(110) KNa2Sb surface (space group Fm-3m), t_film = 13.6 Å
functional: HISS
calculated minimum direct energy gap: 1.142 eV
experiment: KNa2Sb (cubic, Fm-3m): band gap 1.0 eV (p-type photocathode)

Ba2Sn3O8 (space group C2/m), (110) surface, 5.7 Å film
functional: DFT-HSE06
calculated minimum direct energy gap: 3.715 eV

(110) ScNbCo2Sb2 surface (space group Pmn21), t_film = 11.3 Å
functional: DFT-HSE06
calculated minimum direct energy gap: 0.732 eV

ZnSbI (space group Cmcm), two-dimensional structure, 1-layer
functional: HSE12+SOC
calculated minimum direct energy gap: 1.626 eV

(010) Ag2SiTe3 surface (space group Cmc21), t_film = 7.6 Å
functional: DFT-HSE06
calculated minimum direct energy gap: 1.857 eV

Pb3Sn2S3Se2 (space group I4mm)
functional: r2SCAN+rVV10
calculated minimum direct energy gap: 0.223 eV

CaHgI2 (space group R-3m)
functional: DFT-r2SCAN
remark: doubtful: it relaxed to a cell whose proportions differ from the given one's by over 8%
calculated minimum direct energy gap: 3.675 eV

Lu2O3 (space group R-3c), (0001) surface, 9.8 Å film
functional: DFT-HSE06
calculated minimum direct energy gap: 3.356 eV
experiment: bulk Lu2O3 (cubic, Ia-3): band gap 5.8 eV